We ran rev-vdW-DF2 on WMoS2Se2 (P-6m2) (-2.4% biaxial strain in the (0001) plane) and found that its lattice strain Δd/d0 of the (0001) planes is 1.083 %.